DFT results

compound & symmetry & system & method & remark & overall reaction energy per atom removed [eV] \\
\hline
amorphous ZrF$_{4}$ & - & reaction Zr* + 4 F* + 2 SiBr4(g) → Zr vacancy + ZrF2Br2(g) + 2 SiFBr3(g) at a top Zr atom (originally bonded to 6 F), simulation cell with a 1.39 nm² cross-section parallel to the surface & ωB97M-V//r²SCAN+rVV10 & r2SCAN+rVV10 missed its lab check on which materials etch; one site of one small amorphous model & 2.33 \\
fluorinated α-Al$_{2}$O$_{3}$(0001) with 10.2×10¹⁴ F/cm² & - & reaction Al* + 3 F* + 2 CH3CN(g) → Al vacancy + AlF3(CH3CN)2(g) at a top Al atom (originally bonded to 3 F and 3 O), rebuilt surface structure, A$_{cell}$ = 1.37 nm² & ωB97M-V//r²SCAN+rVV10 & not checked against measurements; the surface has many rebuilt forms, and lower ones may exist & 2.83 \\
bulk solid phase of CuBr & F-43m & etch reaction CuBr(s) + NH3(g) → CuBr(NH3)(g) & HSE06-D3(BJ)//r²SCAN+rVV10 & only r2SCAN+rVV10 has a lab check's verdict & 0.82 \\
bulk solid phase of MnCl$_{2}$ & R-3m & etch reaction MnCl2(s) + H2O(g) → MnCl(OH)(g) + HCl(g) & r²SCAN+rVV10 & - & 3.16 \\
bulk LaCl3 & P63/m & etch reaction LaCl3(s) + H2(g) → LaHCl2(g) + HCl(g) & rev-vdW-DF2//r²SCAN+rVV10 & only r2SCAN+rVV10 has a lab check's verdict & 5.61 \\
SnF4(001) & - & reaction Sn* + 4 F* + 2 HI(g) → Sn vacancy + SnF2I2(g) + 2 HF(g) at a top Sn atom (originally bonded to 6 F), 1.65 nm² cell & HSE06-D3(BJ)//r²SCAN+rVV10 & r2SCAN+rVV10 missed its lab check on which materials etch & 2.41 \\
bulk solid phase of AlF$_{3}$ & R-3c & etch reaction AlF3(s) + 2 Htfac(g) → AlF(tfac)2(g) + 2 HF(g) (tfac = trifluoroacetylacetonate) & r²SCAN+rVV10 & - & 2.37 \\
F-covered monoclinic HfO$_{2}$($\bar{1}$11), 18.3 F atoms/nm² & - & reaction Hf* + 4 F* + 2 H2O(g) → Hf vacancy + HfF2(OH)2(g) + 2 HF(g) at a top Hf atom (originally bonded to 6 F; already out on the surface, 6.3 Å from its lattice site), rebuilt surface structure, A$_{cell}$ = 1.31 nm² & rev-vdW-DF2//r²SCAN+rVV10 & r2SCAN+rVV10 missed its lab check on which materials etch; the surface has many rebuilt forms, and lower ones may exist; the surface is metastable, as it has a lower form & 3.02 \\